Computed values

1. (100)-oriented MoFeGe surface (space group F-43m, no. 216), spin-paired calculation: DFT-r2SCAN workfunction 4.0 eV
2. (10-10)-oriented HfTaPd<sub>6</sub> surface (space group P6<sub>3</sub>/mmc, no. 194): DFT-r2SCAN surface energy γ 1.9 J m⁻²